| compound | system | functional | remark | mean bond distance of the stretching bonds [Å] | bond-parallel Cartesian force constant k_∥ between the two bonded atoms [eV/Å²] |
|---|---|---|---|---|---|
| amorphous SiO₂ with 4.1 OH/nm² | band of the symmetric C-H stretch of CH3 bonded to O (3 modes per cell) at the reacting site before the step O-H* + O-Hf(OMe)3* → (O)2Hf(OMe)2* + MeOH (earlier: Hf(OMe)4 monomer binds at O-H and loses OMe as MeOH), cell area 1.5 nm² | r²SCAN+rVV10 | one small patch, and a learned potential made the glass | 1.096 | 28.9 |